Simulation summary

A Cl atom (bonded to 2 Zn of the surface) of reacted HfCl4 (split into Cl3Hf (on F, O and Zn) and Cl (on Zn)) on fluorinated wurtzite ZnO(10-10), with 11.9 F per nm² (adsorbed at a surface density of 0.75 × 10¹⁴ per cm²) was studied in r2SCAN+rVV10 (remark: the surface is metastable, as it has a lower form; other products may be lower), where its shortest bond length Cl-Zn (to the surface) equals 2.26 Å, its longest bond length Cl-Zn (to the surface) equals 2.30 Å and its height above the adsorbate-free surface's top heavy atom equals 0.5 Å.